* interstitial H in amorphous In-Sn-O with an In/Sn atomic ratio of 5/1, mean over sites: r2SCAN meta-GGA (remark: a learned potential made the glass; not checked against measurements; some of its traps are shallow in r2SCAN, and may ionise in a larger cell) energy of a hydroxyl with two nearby trapped electrons relative to the hydride in charge state -1 -0.51 eV
* hydrogen interstitial (H_i) in a-In-Hf-Zn-O with In:Hf:Zn = 3:1:2, mean over sites: DD-PBE0 (remark: a learned potential made the glass; not checked against measurements; some of its traps are shallow in r2SCAN, and may ionise in a larger cell) energy of a hydroxyl with two nearby trapped electrons relative to the hydride in charge state -1 -0.33 eV